1. In2PAs (R3m), (11-20) surface, 10.6 Å film: r2SCAN surface energy 0.63 J m⁻²
2. gallium antimonide (GaSb), (110)-oriented surface, t$_{film}$ = 4.3 Å: LDA (remark: doubtful: it includes the strain energy of another functional's geometry) surface energy 0.57 J m⁻²
3. aluminium tantalate (AlTaO$_{4}$) (I4$_{1}$md, tetragonal), (110)-oriented surface, t$_{film}$ = 4.6 Å: PBE surface energy 0.94 J m⁻²
4. ZnTi$_{4}$As$_{4}$Se (001) surface (I4/mmm, tetragonal), t$_{film}$ = 7.6 Å: PBEsol surface energy 0.75 J m⁻²
5. titanium orthosilicate (TiSiO$_{4}$) (Pmn2$_{1}$, orthorhombic), (100)-oriented surface, t$_{film}$ = 8.5 Å: PBE surface energy 1.22 J m⁻²
6. AgAl$_{3}$ intermetallic (C2/m, monoclinic), (001)-oriented surface, t$_{film}$ = 14.4 Å: PBE (remark: doubtful: it includes the strain energy of another functional's geometry) surface energy 0.95 J m⁻²
7. HfMo intermetallic (Cmmm, orthorhombic), (010)-oriented surface, t$_{film}$ = 7.4 Å: SevenNet-l3i5 (machine-learned potential) surface energy 1.20 J m⁻²
8. WMo$_{2}$ intermetallic (P-3m1, trigonal), (10-10)-oriented surface, t$_{film}$ = 7.7 Å: LDA (remark: doubtful: it includes the strain energy of another functional's geometry) surface energy 3.73 J m⁻²
9. TaNbC (P3m1), (11-20) surface, 4.7 Å film: PET-OMAD-S (machine-learned potential) surface energy 3.26 J m⁻²
10. C-type lutetium pyrosilicate (110) surface, t$_{film}$ = 10.7 Å: PET-OMat-S (machine-learned potential) surface energy 0.97 J m⁻²
11. hafnium tantalum silicide HfTa$_{2}$Si$_{6}$ (C222, orthorhombic), (001)-oriented surface, t$_{film}$ = 13.3 Å: LDA (remark: doubtful: it includes the strain energy of another functional's geometry) surface energy 2.67 J m⁻²
12. B2 PdCu (110) surface, t$_{film}$ = 8.5 Å: LDA surface energy 2.12 J m⁻²
13. Fe$_{3}$Ni$_{2}$ intermetallic (R-3m, rhombohedral), (0001)-oriented surface, t$_{film}$ = 8.1 Å: WC surface energy 2.90 J m⁻²
14. CoAg intermetallic (P-6m2, hexagonal), (11-20)-oriented surface, t$_{film}$ = 4.0 Å: PBE (remark: doubtful: it includes the strain energy of another functional's geometry) surface energy 1.32 J m⁻²
15. molybdenum (Mo), (111)-oriented surface, t$_{film}$ = 7.2 Å: PBE (remark: doubtful: it includes the strain energy of another functional's geometry) surface energy 3.11 J m⁻²; vs experimental value: Mo (bcc, Im-3m): mean surface energy = 2.2 J/m²
16. NbWMo (P3m1), (11-20) surface, 11.2 Å film: SevenNet-l3i5 (machine-learned potential) surface energy 2.54 J m⁻²